Simulation summary

rubidium potassium magnesium chloride RbKMgCl4 (space group #107), Mg-site Cd, 1 in every 5 substituted
functional: vdW-DF-cx
calculated max. energy gap near EF: 4.263 eV
calculated ε(lowest unoccupied) − ε(highest occupied): 4.263 eV

ScCuZrSe4 (space group Imma), neutral O interstitial, 28-atom cell
functional: hybrid DFT (HSE06)
calculated max. energy gap near EF: 0.765 eV
calculated ε(lowest unoccupied) − ε(highest occupied): 0.765 eV

Ba2ScFeO6 (space group Fm-3m), neutral Sc vacancy, 40-atom cell
functional: hybrid DFT (HSE06)
remark: not the ground state
calculated max. energy gap near EF: 0.984 eV
calculated ε(lowest unoccupied) − ε(highest occupied): 0.000 eV
net spin magnetization integrated over the cell: 15 μ_B
largest local magnetic moment (spin contribution): 2.758 μ_B

orthorhombic barium orthosilicate (space group #62), Si-site In, 1 in every 4 substituted
functional: DD-RSH-CAM
remark: doubtful: a hybrid seldom loses a moment, so this one has probably kept a false state from its start
calculated max. energy gap near EF: 4.201 eV
calculated ε(lowest unoccupied) − ε(highest occupied): 0.000 eV
net spin magnetization integrated over the cell: 0.000 μ_B
largest local magnetic moment (spin contribution): 0.000 μ_B